{"compound": "loss of one Cl atom from adsorbed Al(CH3)2Cl to the Al/Ir-terminated IrAl(110) surface, leaving Al(CH3)2* and Cl*", "method": "rev-vdW-DF2", "remark": "this method missed its lab check", "forward activation barrier from the adsorbed reactant [eV]": 0.51, "TS energy vs. gas-phase reactant [eV]": -1.41}
{"compound": "amorphous 3:1:2 indium-gallium-zinc oxide", "system": "In atom (bonded to 6 O; 3.45 Å from the defect) at an O vacancy (charge +2; the missing O was bonded to 1 In, 1 Ga and 2 Zn; nearest metals Zn at 2.3 Å, In at 2.7 Å, Zn at 2.7 Å, Ga at 2.9 Å and Ga at 3.3 Å)", "method": "DFT (r2SCAN)", "remark": "not checked against measurements; a learned potential made the glass; without the cell's charged background, about 0.2 eV higher per unit of positive charge; with the core hole its sign may differ", "initial-state indium 1s core-electron binding energy minus its mean value in the film without defects [eV]": 0.00, "initial-state contribution to the In 1s binding energy shift, referenced to the same atom with no defect present [eV]": -0.01}
{"compound": "the gas-phase dissociative electron attachment e⁻ + Hmmp → CH3OCHC(CH3)2OH⁻ + H", "system": "parent molecule: 1-methoxy-2-methyl-2-propanol", "method": "r2SCAN-D4//ωB97X-D3(BJ)", "remark": "not checked against measurements", "thermochemical threshold at 0 K [eV]": 3.65}
{"compound": "amorphous In-Ga-Zn oxide (In:Ga:Zn = 10:1:1)", "system": "O atom (bonded to 4 In; 3.59 Å from the defect) at an O vacancy holding one H (charge -1; as H on metal; the missing O was bonded to 4 In; nearest metals In at 2.2 Å, In at 2.2 Å, In at 2.2 Å, In at 2.3 Å and In at 3.6 Å)", "method": "DFT (r2SCAN)", "remark": "such values missed their lab check; a learned potential made the glass; it may ionize in a larger cell; metals trap two of the electrons, and in HSE06 such forms are almost never as stable as charge +1", "NQCC C_Q for ¹⁷O [MHz]": -1.56, "EFG asymmetry parameter η": 0.65}
{"compound": "gaseous Ga(EtCp)Me", "system": "name: (ethylcyclopentadienyl)(methyl)gallium", "method": "ωB97M-V//ωB97X-D3(BJ)", "Ga 4s character of the vertically ionized orbital [%]": 38, "C 2p character of the vertically ionized orbital [%]": 30, "Ga 4p character of the vertically ionized orbital [%]": 21, "portion of the vertically ionised orbital falling outside the shells occupied in the free atoms [%]": 4, "rms radius of the orbital vacated by ionization without geometry relaxation [angstrom]": 2.0}
{"compound": "free-standing ZrO2 slab (parent phase: monoclinic P21/c, orientation: (001), cation layers: 2)", "system": "after adsorption of 2 H2O per 27 Å² on each of the two surfaces", "method": "r2SCAN+rVV10", "remark": "not checked against measurements; sensitive to the arrangement of H", "absolute difference in E_vac between the top and bottom surfaces [eV]": 0.00, "IE shift vs. bare film (from bulk Ev, avg. of both faces) [eV]": -0.84}
{"compound": "gas-phase dissociative electron attachment e⁻ + ZnCl(Me-amd) → ZnCl + Me-amd⁻", "system": "Me-amd: N,N'-dimethylacetamidinato", "method": "PBE0-D3(BJ)//ωB97X-D3(BJ)", "remark": "not checked against measurements", "thermochemical threshold at 0 K [eV]": 1.99}
{"compound": "an O vacancy with added 2 H near the interface of amorphous Al2O3 on amorphous InGaZn4O7", "system": "1.0 Å into the amorphous InGaZn4O7 from interface 1", "method": "HISS", "remark": "one site in one model; not checked against measurements", "energy required to remove 2 H as free atoms, with the charge staying at +1 [eV]": 3.39, "energy required to remove 2 H as free atoms, with the charge staying at 0 [eV]": 4.25, "energy required to remove 2 H as free atoms, with EF at the CBM of amorphous InGaZn4O7 [eV]": 4.58}
{"compound": "gas-phase reaction Ge(OEt)4 → Ge(OH)(OEt)3 + C2H4", "method": "transition-state theory on ωB97M(2)//PBE0-D3(BJ)", "remark": "not checked against measurements", "common logarithm of the unimolecular rate coefficient in the high-pressure limit (s⁻¹), 200 °C": -14.5, "common logarithm of the unimolecular rate coefficient in the high-pressure limit (s⁻¹), 300 °C": -9.5, "common logarithm of the unimolecular rate coefficient in the high-pressure limit (s⁻¹), 400 °C": -5.9}
{"compound": "polar orthorhombic (Pca21) HfO2 with Er on 6.25% of the cation sites and compensating vacancies on 1.56% of the O sites", "system": "film orientation (001), -2% biaxial strain, Hf30Er2O63 simulation cell, one quasi-random structure", "method": "r2SCAN+rVV10", "average Born effective charge of Er [e]": 3.93, "average Born effective charge of Hf [e]": 5.18, "average Born effective charge of O [e]": -2.59}
{"compound": "H-terminated Si(100)-(2×1) (one H per dimer atom)", "system": "etch step (*Si)2(*SiH)SiF + HF(g) → (*Si)(*SiH)SiF2 + *SiH (HF breaking the Si-Si back bond; biaxially strained by -2%), in-plane cell area of 1.14 nm²", "method": "r2SCAN+rVV10", "Si-F distance at the transition state (a bond that the reaction forms) [Å]": 1.94, "Si-H distance at the transition state (a bond that the reaction forms) [Å]": 1.79, "scissile F–H bond length in the transition structure [angstrom]": 1.15, "scissile Si–Si bond length in the transition-state geometry [angstrom]": 2.68, "lower limit on the imaginary-mode frequency νi at the saddle point [cm^-1]": 833}
{"compound": "anatase titanium dioxide", "system": "point defect Pt(Ti)", "method": "hybrid DFT (HSE06)", "shortest Pt–O separation, defect charge +4 [angstrom]": 1.90, "distance of the Pt atom from the lattice site, charge +4 [angstrom]": 0.03, "shortest Pt–O separation, defect charge +3 [angstrom]": 1.88, "distance of the Pt atom from the lattice site, charge +3 [angstrom]": 0.03, "shortest Pt–O separation, defect charge +2 [angstrom]": 1.86, "distance of the Pt atom from the lattice site, charge +2 [angstrom]": 0.08}
{"compound": "polar orthorhombic (Pca21) HfO2 with Ga on 18.8% of the cation sites and compensating vacancies on 4.69% of the O sites", "system": "zero external stress, random alloy modelled by one Hf26Ga6O61 SQS", "method": "r2SCAN+rVV10", "mean strain-clamped static permittivity, electronic plus ionic": 21.0, "static dielectric tensor component ε11 at fixed strain, with 1 along the long axis a": 19.1, "low-frequency dielectric constant along [010], clamped cell": 22.2, "ε33^S (static, polar axis c)": 21.6}
{"compound": "clean, dimerized Si0.5Ge0.5(100) with p(2x2) dimer buckling", "system": "surface Si atom (bonded to 2 Si and Ge, and to O of the adsorbate; 0.7 Å below the adsorbate-free surface's top heavy atom) beside intact adsorbed MeOH, adsorbed at an areal density of 0.82/nm²", "method": "HSE06 ΔSCF on r2SCAN+rVV10 geometries", "remark": "one random arrangement of the alloy", "BE(Si 2p3/2) relative to E_vac of the surface prior to adsorption (single-line experimental calibration) [eV]": 105.10, "ΔEB(Si 2p3/2) relative to the substrate line [eV]": 0.88}
{"compound": "gas-phase reaction Co(Me-amd)3 + H2O → Co(OH)(Me-amd)2 + HMe-amd", "system": "Me-amd: N,N'-dimethylacetamidinato", "method": "ωB97M(2)//PBE0-D3(BJ)", "remark": "not checked against measurements; the saddle lies below the separated products; the products need a change of spin; the barrier from the reactants' complex may be much higher", "single-step enthalpy of the transition state relative to separated reactants at 298 K [kJ/mol]": 45.7}
{"compound": "CrB-type niobium monoboride", "space_group": "Cmcm", "system": "relaxed using the r2SCAN functional, c the shortest axis and b the longest", "method": "DFT (r2SCAN)", "(ρ₀λ)_a, constant mean free path [×10⁻¹⁶ Ω m²]": 19.0, "product of bulk resistivity and electron mean free path for current along b, with constant mean free path [×10⁻¹⁶ Ω m²]": 12.9, "ρ₀λ product along c (constant mean free path approximation) [×10⁻¹⁶ Ω m²]": 12.6, "resistivity times electron mean free path (same λ for all states, from the directional mean of the conductivity) [×10⁻¹⁶ Ω m²]": 14.3}
{"compound": "the gas-phase reaction HfCl2 → HfCl + Cl", "method": "CCSD(T)//PBE0-D3(BJ)", "remark": "not checked against measurements; spin-orbit coupling is treated only roughly", "bond dissociation enthalpy at 298 K [kJ/mol]": 516.9}
{"compound": "Y-doped, O-deficient tetragonal ZrO2 (P42/nmc) with Y on 6.25% of cation sites and compensating vacancies on 1.56% of O sites", "system": "zero external stress, random alloy modelled by one Zr30Y2O63 SQS", "method": "r2SCAN+rVV10", "min(apc, bpc, cpc) [angstrom]": 5.097, "length of the middle pseudocubic axis [angstrom]": 5.103, "longest pseudocubic lattice parameter [angstrom]": 5.181}
{"compound": "ligand exchange [Zr(OH)4(H2O)2] + C2H6O2 → [Zr(C2H5O2)(OH)3(H2O)] + 2 H2O in water", "system": "ligand, in any protonation state: ethylene glycol", "method": "ωB97M-V/SMD//B3LYP-D4 with 12 explicit outer waters plus a DLPNO-CCSD(T) correction found without them", "remark": "not checked against measurements, and ωB97M-V/SMD's mean absolute error on binding constants is 1.8 log units", "log_10 K (25 °C)": 2.1}
{"compound": "monoclinic hafnium oxide", "system": "point defect Ag(Hf), charge -1, atom: O with 1 Ag at 1.96 Å and 2 Hf at 2.03 to 2.16 Å, 2.0 Å from the defect", "method": "DFT (r2SCAN)", "O Bader charge q (ground state) [e]": -1.11, "Bader charge difference Δq of O (defective minus pristine crystal) [e]": 0.18}
{"compound": "Ge(001)-(2×1) with all other surface sites capped by H", "system": "reaction Ge2H6(g) → Ge2H5* + H* (dissociative adsorption) at the two atoms of one dimer (bare Ge and bare Ge), surface supercell of 2.56 nm²", "method": "r2SCAN+rVV10", "remark": "this method missed its lab check on barriers", "transition-state energy relative to the adsorbed state [eV]": 0.54, "transition-state energy relative to the separated reactants [eV]": 0.00, "reverse reaction barrier [eV]": 2.01, "overall reaction barrier, maximum energy rise from any state to a subsequent state [eV]": 0.54}
{"compound": "[Hg(OH)(H2O)2]⁺ dissolved in water", "system": "distorted T-shaped, singlet", "method": "B3LYP-D4/C-PCM with no outer waters", "max. harmonic vib. freq. [cm^-1]": 3834}
{"compound": "InGaZnO4 with an amorphous structure", "system": "O atom (bonded to 1 Ga and 3 Zn; 3.10 Å from the defect) at an O vacancy (charge 0; the missing O was bonded to 2 In, 1 Ga and 1 Zn; nearest metals Ga at 1.4 Å, In at 2.0 Å, Zn at 2.5 Å, In at 2.7 Å and Zn at 3.2 Å)", "method": "DFT (r2SCAN)", "remark": "not checked against measurements; a learned potential made the glass; with the core hole its sign may differ", "initial-state oxygen 1s core-electron binding energy minus its mean value in the film without defects [eV]": 0.20, "initial-state contribution to the O 1s binding energy shift, referenced to the same atom with no defect present [eV]": -0.26}
{"compound": "Al(N(CH3)2)Cl2* → Al(N(CH3)2)Cl* + Cl* on the Al-terminated Al3Ta(110) surface", "method": "harmonic transition-state theory on optB88-vdW//rev-vdW-DF2", "remark": "the same calculation in rev-vdW-DF2 missed its lab check on barriers", "200 °C forward rate constant, log10(k/s⁻¹)": 7.9, "300 °C forward rate constant, log10(k/s⁻¹)": 8.8, "400 °C forward rate constant, log10(k/s⁻¹)": 9.4, "log10 of the backward rate constant in site⁻¹ s⁻¹ at 300 °C and unit coverages": 12.7, "reactive sticking coefficient at 300 °C (log10)": 0.0}
{"compound": "net reaction MoBr4 → Mo + 2 Br2 (solid Mo, gas-phase MoBr4 and Br2)", "method": "ωB97M(2) with measured sublimation enthalpies", "remark": "the same calculation in ωB97M-V missed its lab check", "ΔHr at 298 K [eV]": 2.36}
{"compound": "gaseous MoCl5(SMe)", "system": "name: pentachloro(methanethiolato)molybdenum", "method": "PBE0-D3(BJ)//ωB97X-D3(BJ)", "remark": "not checked against measurements", "ionisation energy (vertical) [eV]": 8.84, "adiabatic IE with rearrangement upon ionization [eV]": 7.79, "EA_v [eV]": 3.28, "EA_adiab [eV]": 4.37, "anion VDE [eV]": 4.53}
{"compound": "C", "space_group": "Fd-3m", "system": "interstitial Cl, charge +1", "method": "r2SCAN + T-matrix", "remark": "not checked against measurements", "resonance frequency for phonon scattering [THz]": 5.6}
{"compound": "α-quartz silica", "system": "S(O)–H(i) complex, charge -1, atom: S with 2 Si at 2.02 to 2.40 Å, part of the defect", "method": "DFT (r2SCAN)", "S Bader charge q (ground state) [e]": -1.36}
{"compound": "gas-phase reaction BiCl3 + H2O → BiCl2(OH) + HCl", "method": "transition-state theory on CCSD(T)//PBE0-D3(BJ)", "remark": "not checked against measurements; the saddle lies below the separated products; the barrier from the reactants' complex may be much higher", "common logarithm of the pseudo-unimolecular rate constant in s⁻¹ at 200 °C with the co-reactant at 100 Pa": -1.6, "common logarithm of the pseudo-unimolecular rate constant in s⁻¹ at 300 °C with the co-reactant at 100 Pa": -0.8, "common logarithm of the pseudo-unimolecular rate constant in s⁻¹ at 400 °C with the co-reactant at 100 Pa": -0.3}
{"compound": "180° domain boundary on (11-20) in wurtzite Zn0.583Mg0.417O", "system": "inversion domain boundary of armchair type, one random atomic arrangement on 240 sites, no configurational averaging", "method": "r2SCAN on r2SCAN+rVV10 geometries", "remark": "not checked against measurements", "γDW [mJ/m²]": 175, "mean areal energy barrier for flat-wall motion over one step [mJ/m²]": 128}
{"compound": "individual P atom on an uncovered TiN(100) substrate", "method": "rev-vdW-DF2", "remark": "not checked against measurements", "adsorption energy relative to the free atom (negative = bound) [eV]": -3.747}
{"compound": "layered Ruddlesden-Popper perovskite Sr4Ti3O10", "system": "(001) film at -3% biaxial strain, space group Cmce", "method": "DFT (PBEsol)", "remark": "not checked against measurements; the Ruddlesden-Popper cell can't hold tilts that may lower it", "energy of the strained cell relative to the stress-free cell [meV per formula unit]": 359.6, "mean biaxial stress (negative if compressive) [GPa]": -8.9}